Calculated properties

Q: What does r²SCAN give for rhombohedral LuSc2Pt4In (R-3m)?
A: The atomic volume is 18.2 Å³ per atom.

Task: estimate the PBE0 result for Ba2NiPoO6 (Fm-3m).
Answer: atomic volume 14.0 Å³ per atom

Q: What does r²SCAN+rVV10 give for monoclinic MgMnO2(OH)2 (P21/c)?
A: The ρ is 3.94 g/cm3 and the cohesive energy of the solid is 4.63 eV atom⁻¹.

Q: What does r²SCAN give for CsPdF3 (Pm-3m)?
A: The net magnetization is 0.00 T.

Task: estimate the PBE result for orthorhombic CaC2O4Cl2 (Fdd2).
Answer: atomic volume 22.2 Å³ per atom

Task: estimate the r²SCAN result for tetragonal Ti2Cu2In (I4/mmm) (no spin).
Answer: K_0 126 GPa

Task: estimate the r²SCAN+rVV10 result for trigonal Ta4NbC3Sb (P-3m1).
Answer: formation energy from the elements -0.62 eV atom⁻¹

Q: What does r²SCAN give for pyrite-type zinc diselenide?
A: The ρ is 5.91 g/cm3, the E_compound − E_competing phases is 135 meV per atom and the cohesive energy of the solid is 2.61 eV atom⁻¹.

Q: What does an optimally tuned hybrid (PBE-based) give for triclinic Ca2Al2(B2O5)(BO3)2 (P-1)?
A: The calculated difference between the minimum direct gap and the fundamental gap with the optimally tuned hybrid functional is 0.00 eV, the tuned SR EXX fraction is 35.3 % and the spread of the Wannier function used for tuning is 0.83 Å².

Task: estimate the r²SCAN result for KAgCd3S4 (Cm).
Answer: net magnetization 0.00 μ_B/atom

Task: estimate the r²SCAN result for orthorhombic V2MoSnH (Ama2).
Answer: formation energy from the elements -0.13 eV atom⁻¹

Q: What does r²SCAN give for tetragonal Li2BaGeS4 (I-42m)?
A: The net magnetization is 0.00 μ_B/atom.

Task: estimate the r²SCAN+U result for Cs2CoPdF6 (Fm-3m).
Answer: formation energy from the elements -2.39 eV atom⁻¹

Q: What does HSE06 give for monoclinic BaAlGeH (Cc)?
A: The calculated E_g (direct) is 1.05 eV and the ρ is 4.80 g/cm3.

Q: What does HSE06 give for InIrS3 (Pna21)?
A: The calculated E_g (direct) is 1.67 eV.

Task: estimate the PBEsol, fully quasi-harmonic result for monoclinic MgAlSiN3 (P21).
Answer: mean linear thermal expansion coefficient at room temperature (full QHA, PBEsol) 3.9 ppm/°C